Calculations on the reaction RhO(Me-amd)* → Rh(Me-amd)* + O* on Rh(111) (Me-amd: N,N'-dimethylacetamidinate) with rev-vdW-DF2 yield a TS Rh···O distance (bond cleavage) of 2.60 Å, a TS imaginary mode frequency with a frozen slab (absolute value) of 206 cm-1, a q<sub>ads</sub>(TS), net Bader charge of -0.79 e and a ZPE correction to E<sub>a</sub>,fwd of 0.01 eV.